Computed values

Formula, Space group, Method, Atomic volume [Å3/atom]
Na2Au3Si, "R-3m, No. 166", r2SCAN, 18.8